Simulation summary

Calculations on a Ga atom (in C4H10Ga; bonded to 2 C, and to 2 As of the surface) of reacted GaEt3 (split into C4H10Ga (on As) and C2H5 (on Ga)) on clean (110) surface of GaAs (at a coverage of 0.74/nm²) with r²SCAN+rVV10 (remark: other products may be lower) yield a shortest bond length Ga-C of 1.97 Å, a longest bond length Ga-C of 1.98 Å, a shortest bond length Ga-As (to the surface) of 2.54 Å, a longest bond length Ga-As (to the surface) of 2.80 Å and a height above the adsorbate-free surface's top heavy atom of 1.6 Å.